crystal & symmetry & case & functional & result \\
\hline
AuNiSn & P-62m & +1.6% biaxial strain in the (11-20) plane, other dimensions held & DFT (PBEsol) & DOS near E_F (about ±0.2 eV) 0.566 states/eV per atom; total energy per atom referenced to zero strain 6.544 meV/atom; mean biaxial stress (tension positive) 3.753 GPa \\
Fe3PtSi4 & R3, No. 146 & - & r2SCAN meta-GGA & calculated density 8.451 g cm⁻³; average nearest-neighbor distance ⟨d_NN⟩ 2.297 Å; lattice parameter along the a axis 6.398 Å; cell parameter along the c axis 7.898 Å; mean distance between the platinum site and the 13 closest atoms 2.622 Å \\
GaTaO4 & Cmmm & - & TASK & hole effective mass (harmonic mean over directions) 1.731 mₑ \\
BaSrYVO6 & I-4, No. 82 & - & DFT (PBEsol) & E_form -3.01 eV atom⁻¹ \\